DFT results

pair of neutral P and Zn atoms in vacuum, head-on approach along the lowest potential curve found, at the stated c.m. energy by scalar-relativistic Hartree-Fock (remark: not checked against measurements) => minimum approach distance at an energy of 1000 eV 0.4776 Å, minimum approach distance at an energy of 3000 eV 0.3191 Å
pair of neutral Zn and Zr atoms in vacuum, head-on approach along the lowest potential curve found, at the stated c.m. energy by scalar-relativistic Hartree-Fock (remark: not checked against measurements) => minimum approach distance at an energy of 1000 eV 0.608 Å, minimum approach distance at an energy of 3000 eV 0.4275 Å
an isolated pair of neutral H and Ti atoms, lowest electronic state found, head-on collision, by centre-of-mass energy by scalar-relativistic LDA (remark: not checked against measurements) => minimum approach distance at an energy of 1 eV 1.118 Å, minimum approach distance at an energy of 3 eV 1.029 Å, minimum approach distance at an energy of 10 eV 0.849 Å, minimum approach distance at an energy of 30 eV 0.643 Å, minimum approach distance at an energy of 100 eV 0.4364 Å, minimum approach distance at an energy of 300 eV 0.2778 Å
isolated neutral Y–Y diatomic system, head-on approach along the lowest potential curve found, at the stated c.m. energy by scalar-relativistic PBE0 (remark: not checked against measurements) => minimum approach distance at an energy of 1 eV 2.086 Å, minimum approach distance at an energy of 3 eV 1.946 Å, minimum approach distance at an energy of 10 eV 1.726 Å, minimum approach distance at an energy of 30 eV 1.469 Å, minimum approach distance at an energy of 100 eV 1.175 Å, minimum approach distance at an energy of 300 eV 0.909 Å
pair of neutral He and Ba atoms in vacuum, head-on approach along the lowest potential curve found, at the stated c.m. energy by scalar-relativistic Hartree-Fock (remark: not checked against measurements) => minimum approach distance at an energy of 1000 eV 0.2956 Å, minimum approach distance at an energy of 3000 eV 0.1716 Å
an isolated pair of neutral N and Te atoms, lowest electronic state found, head-on collision, by centre-of-mass energy by scalar-relativistic PBE0 (remark: not checked against measurements) => minimum approach distance at an energy of 1000 eV 0.4553 Å, minimum approach distance at an energy of 3000 eV 0.2906 Å
pair of neutral I and Au atoms in vacuum, head-on approach along the lowest potential curve found, at the stated c.m. energy by scalar-relativistic CCSD(T) (remark: not checked against measurements) => minimum approach distance at an energy of 1 eV 1.997 Å, minimum approach distance at an energy of 3 eV 1.915 Å, minimum approach distance at an energy of 10 eV 1.752 Å, minimum approach distance at an energy of 30 eV 1.542 Å, minimum approach distance at an energy of 100 eV 1.279 Å, minimum approach distance at an energy of 300 eV 1.036 Å
pair of neutral Rb and Cs atoms in vacuum, head-on approach along the lowest potential curve found, at the stated c.m. energy by scalar-relativistic ωB97M-V (remark: not checked against measurements) => minimum approach distance at an energy of 1000 eV 0.702 Å, minimum approach distance at an energy of 3000 eV 0.4937 Å